Task: estimate the PET-OMAD-S (machine-learned potential) result for Mg2PbZnTe4 [#8].
Answer: Hill shear modulus 9.12 GPa, polycrystalline Young's modulus (Hill) 24.36 GPa, polycrystalline Poisson's ratio ν (Hill average) 0.335, longitudinal sound velocity vl (polycrystalline) 2.625 km s⁻¹, transverse elastic wave velocity in the polycrystal 1.307 km s⁻¹ and θD^el 137.1 K

Q: What does MACE-MPA-0 (machine-learned potential) give for Ti2MoCo6Al3 [#123]?
A: The Hill shear modulus is 77.57 GPa, the polycrystalline Young's modulus (Hill) is 204.2 GPa, the elastic constant C11 is 241.2 GPa, the elastic constant C12 is 138.3 GPa, the elastic constant C13 is 163.1 GPa and the elastic constant C33 is 260.6 GPa.